At the r²SCAN level, AcBeAlO4 (space group I-4) shows an atomic volume of 13 Å^3/atom.